DFT results

When V6Mo5In (Immm, No. 71) is calculated with HSE12s, the calculated band gap is 0.00 eV.

We ran r2SCAN+D3(BJ)-ATM on Zr2O (Pnnm, No. 58) and found that its calculated band gap is 0.00 eV.